Computed values

compound & system & theory & remark & result \\
\hline
bare Cu(111) surface & H2O adsorbed on a full inhibitor layer of (dimethylamino)dimethyl(octyl)silane (bound by SiMe2(nOct)(NMe2) → SiC12H28N* + ½ H2; 1.3 per nm²), 1.48 nm² supercell & transition-state theory on rev-vdW-DF2//r2SCAN+rVV10 & r2SCAN+rVV10 missed its lab check on layers' densities and losses & Arrhenius desorption activation energy of the intact molecule at 250 °C 0.19 eV; log10 of the molecular desorption rate constant in s⁻¹ at 150 °C 12.1; log10 of the molecular desorption rate constant in s⁻¹ at 250 °C 12.5; log10 of the molecular desorption rate constant in s⁻¹ at 350 °C 12.8; log10 of the molecular desorption rate constant in s⁻¹ at 450 °C 13.0 \\
OH-terminated amorphous HfO$_2$ (6.7 OH nm⁻²) & reaction O-H* + GeCl4 → O-GeCl3* + HCl, surface cell area 1.19 nm², p = 10 Pa & transition-state theory on rev-vdW-DF2//r2SCAN+rVV10 & this method missed its lab check on sticking probabilities; a higher saddle may lie on the way; one patch of a glass that a learned potential made; the saddle may be that of another motion & activation energy for reaction out of the adsorbed state from the Arrhenius equation at 250 °C 0.44 eV; log10 of the surface reaction rate constant relative to the adsorbed state, k in s⁻¹, T = 250 °C 10.4; log10 of the reactive sticking coefficient at 250 °C -0.1 \\
bare TiN(100) slab & iodoethane adsorbed, 1.16 nm² supercell & transition-state theory on optB88-vdW//r2SCAN+rVV10 & not checked against measurements & Arrhenius desorption activation energy of the intact molecule at 250 °C 0.61 eV; log10 of the molecular desorption rate constant in s⁻¹ at 150 °C 8.9; log10 of the molecular desorption rate constant in s⁻¹ at 250 °C 10.3; log10 of the molecular desorption rate constant in s⁻¹ at 350 °C 11.2; log10 of the molecular desorption rate constant in s⁻¹ at 450 °C 11.9 \\
(0001) surface of wurtzite CoO bearing 5.7 bridging OH groups per square nanometre, representing cobalt native oxide & reaction C3H9OSi* + H* → C3H10OSi at a full inhibitor layer of (dimethylamino)trimethylsilane (bound by SiMe3(NMe2) + H* → SiC3H9* + C2H7N; 2.8 per nm²), 1.40 nm² supercell & HSE06-D3(BJ)//r2SCAN+rVV10 & r2SCAN+rVV10 missed its lab check on layers' densities and losses; the saddle may be that of another motion & activation barrier 1.61 eV \\
amorphous SiO2 with 4.1 OH per nm² & reaction O-H* + Ir(MeCp)(chd) → O-Ir(chd)* + MeCpH (Ir(MeCp)(chd) = (1,3-cyclohexadiene)(methylcyclopentadienyl)iridium), 1.45 nm² cell & r2SCAN+rVV10 & this method missed its lab check on barriers; a lower path may exist; one patch of a glass that a learned potential made; the slab has a lower form & E$_a$ from the adsorbed state 1.87 eV; transition-state level, with the zero of energy at the separated reactants 0.73 eV \\
amorphous Al2O3 with 7.2 OH per nm² & reaction O-H* + MoCl5 → O-MoCl4* + HCl at a full inhibitor layer of benzoic acid (bound by PhCOOH + OH* → C7H5O2* + H2O; 4.5 per nm²), 1.11 nm² cell, gas at 10 Pa & transition-state theory on HSE06-D3(BJ)//r2SCAN+rVV10 & not checked against measurements; from a constrained structure, not a true saddle; its electronic state is in doubt; one patch of a glass that a learned potential made; the slab has a lower form; with estimated vibrations & log10 of the surface reaction rate constant relative to the adsorbed state, k in s⁻¹, T = 400 °C -24.2 \\
bare W(110) surface & reaction SiH3(NiPr2) → SiH2(NiPr2)* + H* (SiH3(NiPr2) = (diisopropylamino)silane) at a full inhibitor layer of butanethiol (bound by BuSH → C4H9S* + ½ H2; 6.1 per nm²), less one molecule per cell,, 1.48 nm² supercell & r2SCAN+rVV10 & the reference layer relaxed to a lower form & TS bond length of the reacting Si–H pair 2.01 Å; TS bond length of the reacting H–W pair 1.79 Å \\
bare β-Mo2N(001) & MoO2Cl2 adsorbed, 1.44 nm² supercell & r2SCAN+rVV10 & r2SCAN+rVV10's magnetism here may be an artefact; the slab has a lower form & dipole moment change per cell upon adsorption (positive end outward = positive) -0.43 e Å; Φ(with adsorbate) − Φ(without adsorbate) 0.52 eV; shift in the adsorption energy due to zero-point vibrations 0.03 eV; harmonic adsorption entropy at 250 °C and 1 bar -217 J/(mol K) \\